{"formula": "cubic Mo", "sg": "Im-3m", "case": "H_i-O_i defect pair, 2.29 Å pair in a 108-site cell, first shells of 4 Mo for H and 4 Mo for O, 1 host atom common to both", "xc": "r2SCAN meta-GGA", "remark": "not checked against measurements", "pair binding energy (positive when binding is favorable) [eV]": 0.168}